First-principles data

PBEsol run on ordered Cd₀.₇₅Zn₀.₂₅S₀.₇₅Se₀.₂₅ (space group R3m, #160), +0.8% biaxial strain in the (10-10) plane finished: cell length c = 10.11 angstrom, mass density = 4.958 g cm⁻³, average nearest-neighbor distance = 2.429 angstrom, shortest Se–neighbor distance in the first coordination shell = 2.458 angstrom, maximum first-shell bond length around selenium = 2.609 angstrom, (101̄0) out-of-plane strain = -0.842 %
r²SCAN run on YLuAl2O6 (space group I-42m) finished: CBM effective mass = 0.67 mₑ